Computed values

amorphous SiO2 with 4.1 OH/nm², HCOOH adsorbed, surface cell area 1.45 nm² / transition-state theory on rev-vdW-DF2//r2SCAN+rVV10 (remark: not checked against measurements; one patch of a glass that a learned potential made; the slab has a lower form) / Arrhenius activation energy for molecular desorption (250 °C): 0.74 eV / lg(k_des/s⁻¹), molecular desorption, T = 150 °C: 8.5 / lg(k_des/s⁻¹), molecular desorption, T = 250 °C: 10.2 / lg(k_des/s⁻¹), molecular desorption, T = 350 °C: 11.3 / lg(k_des/s⁻¹), molecular desorption, T = 450 °C: 12.1